Calculated properties

formula; symmetry; system; functional; remark; result
Fe4 Ni5 Pd1; Pmmm, #47; (110) facet, thickness t = 8.2 Å; DFT-PBEsol; -; "nearest-neighbor distance averaged over all atoms 2.432 Å; film thickness measured between the outermost atomic centers 6.404 Å; min. internuclear distance 2.398 Å"
Li2S; Pnma; neutral Li vacancy (4-fold site), 48-atom cell, Li-rich; WC; doubtful: it includes the strain energy of another functional's geometry; defect formation energy 3.14 eV
FeCo4Ni3B4; Amm2; Ru substituting for Co (next to 4 B, 2 Co and 9 Ni), 1 in 12; BEEF-vdW; doubtful: it includes the strain energy of another functional's geometry; ΔE_sub 0.50 eV
In1 Sb2 Se2 Te2; P2/m, #10; -; PET-MAD-S 1.6 (machine-learned potential); doubtful: it includes the strain energy of another functional's geometry; formation energy -0.26 eV per atom
Ga1 Li1 O4 Zn2; I4̄2m, #121; neutral lithium-site vacancy (V_Li), 32-atom host supercell, chemical potentials taken from the elemental phases; DFT-r2SCAN; -; defect formation energy 5.33 eV
Ca1 Cl4 Mn1; P2/m, #10; ultrathin sheet, number of layers: 1; r²SCAN+rVV10; -; formation energy -2.17 eV per atom
TaNbN; P-3m1; Zr substituting for Nb, 1 in 8; rev-vdW-DF2; doubtful: it includes the strain energy of another functional's geometry; ΔE_sub -0.64 eV
F12 Ni1 V2; P1̄, #2; neutral nickel antisite on the vanadium site (Ni_V), 45-atom supercell; r²SCAN+rVV10; -; "net μ_spin per cell 7 Bohr magnetons; maximum local spin moment 1.929 Bohr magnetons"
F6 Li1 Rb1 Sn1; P312, #149; -; DFT-HSE06; -; computed bandgap 8.01 eV
C4 Hf3 W1; C2/m, #12; -; HISS; -; computed bandgap 0.00 eV
Au3 In1 Sc2; P3̄m1, #164; (101̄0) facet, thickness t = 8.2 Å; DFT-r2SCAN; -; computed bandgap 0.00 eV
Hg3 S1 Te2; I4̄m2, #119; (100) facet, thickness t = 8.9 Å; DFT-HSE06; -; IP 5.47 eV